Simulation summary

With r2SCAN+rVV10, we obtain for Cu2Ag7AuAlO2 in P3m1, #156 a theoretical density of 10.11 g/cm3, a cohesive energy of the solid of 4.04 eV/atom and a DOS at the Fermi level of 0.202 per eV per atom.
Calculations on Ca3Tl5 in Cmcm, #63 with r2SCAN+rVV10 yield a calculated band gap of 0.00 eV.
With r2SCAN+rVV10, we obtain for CsRbHfO3 in Cmcm an atomic volume of 20.9 Å³ per atom.
With PBEsol, for the best-conducting or the mean polarisation, we obtain for YMg2Ru2 in I4/mmm, #139 (wavelength: 633, thickness: 10) a lowest plasmon energy for the most conductive or the average polarisation of 11.12 eV.
Calculations on SnCl3 in R3, #146 with HSE06 yield a calculated lowest direct bandgap of 3.39 eV.
With HSE06, we obtain for Ti3O3N2 in Cmcm, #63 a calculated lowest direct bandgap of 2.85 eV.
With DD-r2SCANH, we obtain for CaMgTi2O6 in R3, #146 a bandgap difference (lowest direct − fundamental, DD-r2SCANH) of 0.03 eV.
Calculations on CsAgZnTe2 in P2_1/c, #14 (temperature: 300) with Boltzmann equation in r2SCAN+rVV10 yield a lattice thermal conductivity (κxx + κyy + κzz)/3 at room temperature (r2SCAN, BTE) of 0.47 W m⁻¹ K⁻¹, a smallest principal value of the lattice thermal conductivity tensor at room temperature from the Boltzmann transport equation with r²SCAN of 0.42 W m⁻¹ K⁻¹, an anisotropy factor κ_lat(max)/κ_lat(min) at room temperature from the BTE with the r2SCAN meta-GGA of 1.26, a mean relative phonon linewidth at room temperature (dispersion-corrected r2SCAN) of 5.0 % and a relative coherence contribution to the lattice thermal conductivity at room temperature (dispersion-corrected r2SCAN) of 35 %.
Calculations on calcium magnesium nitride in P-3m1, #164 with r2SCAN, harmonic yield a lowest Γ-point optical phonon frequency (r2SCAN, negative if imaginary) of 188 cm⁻¹, a highest zone-centre mode frequency from r²SCAN, neglecting LO–TO splitting of 517 cm⁻¹, a lowest cell-doubling phonon frequency (r2SCAN, negative if imaginary) of 135 cm⁻¹, a r2SCAN most negative phonon frequency (0 if no imaginary modes) of 0 cm⁻¹, a r²SCAN maximum phonon frequency ω_max of 657 cm⁻¹ and a r²SCAN mean phonon frequency of 351 cm⁻¹.
Calculations on Ag2SnTeI2 in R3m, #160 with HSE06 with spin-orbit coupling yield a difference between the minimum direct gap and the fundamental gap (HSE06+SOC) of 0.13 eV and a HSE06 VBM valley splitting of 0.000 meV.
Calculations on Tm2GeI2 in R-3m with vdW-DF-cx yield a ΔHf of -1.23 eV/atom.
With r2SCAN+rVV10, we obtain for KCd4SbP2 in R-3m, #166 a ΔHf of -0.27 eV/atom.
With r2SCAN, we obtain for Ni3GeSb in P-6m2, #187 a theoretical density of 8.86 g/cm3, an energy relative to competing phases of 19 meV/atom, a cohesive energy of the solid of 4.32 eV/atom and a DOS at the Fermi level of 0.45 per eV per atom.
Calculations on Ga7As5Se2I2 in Imm2, #44 with r2SCAN+rVV10 yield a theoretical density of 5.14 g/cm3, an energy relative to competing phases of 0 meV/atom and a cohesive energy of the solid of 3.32 eV/atom.
With r2SCAN+rVV10, we obtain for BeGa2I4 in P1, #1 a theoretical density of 4.19 g/cm3 and a cohesive energy of the solid of 2.62 eV/atom.
With r2SCAN+rVV10, we obtain for fluorite-type barium chloride (remark: without LO-TO splitting) a highest phonon wavenumber at q = 0 (without LO–TO splitting) of 170 cm⁻¹.